Q: What does r²SCAN+rVV10 give for Al2INaS3 [Cm] ((001) biaxial strain, ε = -2.25%)?
A: The energy relative to the unstrained cell is 6.179 meV/atom and the mean in-plane stress, positive in tension is -1.753 GPa.

Task: estimate the DFT-PBEsol result for CSi6Sn [Pm] (-2.25% biaxial strain parallel to (100), zero out-of-plane strain).
Answer: energy relative to the unstrained cell 14.65 meV/atom and mean in-plane stress, positive in tension -5.971 GPa

Task: estimate the DFT-PBEsol result for AgCNS [C2/c] (+1.5% shear strain between [010] and [100]).
Answer: energy relative to the unstrained cell 0.210 meV/atom and shear stress 0.259 GPa

Q: What does DFT (LDA) give for TiSiO4 [I-4] (+3% biaxial strain in the (001) plane, other dimensions held)?
A: The energy relative to the unstrained cell is 26.14 meV/atom and the mean in-plane stress, positive in tension is 6.796 GPa.

Task: estimate the DFT-PBEsol result for CsNa2NbO4 [I-42m] ((001) biaxial strain, ε = -1%).
Answer: energy relative to the unstrained cell 1.126 meV/atom and mean in-plane stress, positive in tension -0.903 GPa

Q: What does PET-MAD-S 1.6 (machine-learned potential) give for Bi2GeO5 [Cmc2_1] (+3% biaxial strain parallel to (001), zero out-of-plane strain)?
A: The energy relative to the unstrained cell is 12.99 meV/atom and the mean in-plane stress, positive in tension is 4.333 GPa.

Q: What does DFT-PBEsol give for rock-salt ZnO [Fm-3m] (+0.75% uniaxial strain along [001])?
A: The energy relative to the unstrained cell is 0.214 meV/atom and the uniaxial stress, positive in tension is 1.045 GPa.

Task: estimate the DFT-r2SCAN result for Al4PAs2Sb [P-42m] (-1.2% uniaxial strain along [110]).
Answer: energy relative to the unstrained cell 1.221 meV/atom and uniaxial stress, positive in tension -1.375 GPa

Q: What does PET-OMat-S+D3(BJ) (machine-learned potential) give for HfSiO4 [I41/amd] (-3% biaxial strain in the (001) plane)?
A: The energy relative to the unstrained cell is 27.01 meV/atom and the mean in-plane stress, positive in tension is -14.01 GPa.

Task: estimate the r²SCAN+D3(BJ)-ATM result for Th2NAsO [P3m1] (+0.5% biaxial strain in the (0001) plane).
Answer: energy relative to the unstrained cell 0.749 meV/atom and mean in-plane stress, positive in tension 1.202 GPa

Q: What does SevenNet-0 (machine-learned potential) give for CoNZn3 [P4/mmm] (under uniaxial strain of -1% in the [001] direction)?
A: The energy relative to the unstrained cell is 0.616 meV/atom and the uniaxial stress, positive in tension is -1.582 GPa.

Q: What does HISS give for hcp Al (under uniaxial strain of -1.6% in the [0001] direction) (remark: doubtful)?
A: The energy relative to the unstrained cell is 1.868 meV/atom.

Task: estimate the DFT (LDA) result for Ag2GeHgSe2Te2 [Fmm2] (under uniaxial strain of -1.5% in the [100] direction).
Answer: energy relative to the unstrained cell 0.761 meV/atom and uniaxial stress, positive in tension -0.578 GPa

Task: estimate the SevenNet-l3i5+D3(BJ) (machine-learned potential) result for Ge2SSe3 [Cm] ((001) biaxial strain, ε = -1.2%) (remark: doubtful: it relaxed to a cell whose proportions differ from the given one's by over 8%).
Answer: energy relative to the unstrained cell 1.491 meV/atom and mean in-plane stress, positive in tension -0.760 GPa

Q: What does DFT-r2SCAN give for scheelite-type LuO4V [I4_1/a] ((110) biaxial strain, ε = +0.5%)?
A: The energy relative to the unstrained cell is 0.432 meV/atom and the mean in-plane stress, positive in tension is 1.226 GPa.

Q: What does GAM give for Si [Ia-3] (-3% biaxial strain parallel to (001), zero out-of-plane strain)?
A: The energy relative to the unstrained cell is 24.47 meV/atom and the mean in-plane stress, positive in tension is -7.097 GPa.

Task: estimate the DFT-PBEsol result for AgCuIn2Se2Te2 [P1] (under +1.5% shear between [010] and [100]).
Answer: energy relative to the unstrained cell 0.476 meV/atom and shear stress 0.360 GPa

Q: What does vdW-DF2 give for O6Pb2SbY [C2/m] (under +4.5% shear between [001] and [010])?
A: The energy relative to the unstrained cell is 5.587 meV/atom and the shear stress is 2.580 GPa.

Task: estimate the r²SCAN+D3(BJ) result for zircon (O4SiZr) (+4.5% biaxial strain parallel to (110), zero out-of-plane strain).
Answer: energy relative to the unstrained cell 68.22 meV/atom and mean in-plane stress, positive in tension 20.34 GPa

Task: estimate the CHGNet 0.3.0 (machine-learned potential) result for Mg2ScSn [P4/mmm] (+2.4% biaxial strain parallel to (001), zero out-of-plane strain).
Answer: energy relative to the unstrained cell 7.190 meV/atom and mean in-plane stress, positive in tension 1.972 GPa

Task: estimate the DFT-PBEsol result for B2GaInN4 [I-42m] (under uniaxial strain of +0.8% in the [001] direction).
Answer: energy relative to the unstrained cell 0.576 meV/atom and uniaxial stress, positive in tension 2.770 GPa

Task: estimate the PBEsol+U result for Al2Se4Zn [I-42m] ((110) biaxial strain, ε = +2%).
Answer: energy relative to the unstrained cell 5.598 meV/atom and mean in-plane stress, positive in tension 1.926 GPa

Task: estimate the PET-MAD-S 1.6 (machine-learned potential) result for KTe [Pbam] ((001) biaxial strain, ε = -1.6%).
Answer: energy relative to the unstrained cell 2.064 meV/atom and mean in-plane stress, positive in tension -0.595 GPa

Q: What does TM give for rock-salt GaN ((110) biaxial strain, ε = +1.5%)?
A: The energy relative to the unstrained cell is 5.207 meV/atom and the mean in-plane stress, positive in tension is 6.215 GPa.

Task: estimate the DFT-r2SCAN result for TiSi3C4 [Amm2] (+1% biaxial strain in the (001) plane).
Answer: energy relative to the unstrained cell 2.348 meV/atom and mean in-plane stress, positive in tension 3.457 GPa

Q: What does r²SCAN-L give for Rb2TeO3 [P321] (+1.5% biaxial strain in the (0001) plane, other dimensions held)?
A: The energy relative to the unstrained cell is 1.604 meV/atom and the mean in-plane stress, positive in tension is 0.999 GPa.

Q: What does PET-OMat-S (machine-learned potential) give for MgHgSe2 [P-4m2] (+1.2% biaxial strain in the (001) plane)?
A: The energy relative to the unstrained cell is 1.025 meV/atom and the mean in-plane stress, positive in tension is 0.473 GPa.

Task: estimate the DFT-r2SCAN result for HgMg2Se8Zn5 [P3m1] (under uniaxial strain of +1.5% in the [11-20] direction).
Answer: energy relative to the unstrained cell 1.071 meV/atom and uniaxial stress, positive in tension 0.932 GPa

Q: What does DFT-r2SCAN give for K2Se4TaTl [I-42m] ((001) biaxial strain, ε = -1.2%)?
A: The energy relative to the unstrained cell is 1.259 meV/atom and the mean in-plane stress, positive in tension is -0.534 GPa.

Task: estimate the DFT-r2SCAN result for moganite (O2Si) ((100) biaxial strain, ε = -1.5%).
Answer: energy relative to the unstrained cell 1.129 meV/atom and mean in-plane stress, positive in tension -1.019 GPa

Task: estimate the PBEsol+D3(BJ) result for PbCd4Se5 [Imm2] (+5.4% shear strain between [100] and [010]).
Answer: energy relative to the unstrained cell 1.461 meV/atom and shear stress 0.296 GPa

Q: What does DFT-r2SCAN give for F14NbSr2Ta [Pm] ((001) biaxial strain, ε = +1.5%)?
A: The energy relative to the unstrained cell is 1.771 meV/atom and the mean in-plane stress, positive in tension is 1.400 GPa.